1. Ag2SeF6 in C2/m, no. 12: r2SCAN shifted to the HSE06 gap photon energy at which the direct absorption coefficient reaches 1 μm⁻¹ 4.55 eV, computed blueshift of the absorption onset from the bandgap 0.63 eV, photon energy at which the direct absorption coefficient reaches 10 μm⁻¹ 4.71 eV, direct-transition absorption coefficient α(589 nm) 0.00 per μm, ideal solar cell efficiency for a 0.5 μm thick absorber with direct absorption only 0.0 %
2. Zr3ScY2N6 in C2/m, no. 12: r2SCAN meta-GGA unscreened Drude plasma energy 5.96 eV, lowest of the three principal unscreened plasma energies 5.82 eV, lowest volume plasmon energy Ep 2.37 eV, extent of the optically clear region above the plasmon energy 0.45 eV, Q_LSP (−ε′/ε″) at 633 nm 4.0, solar absorptance of an opaque sample 31 %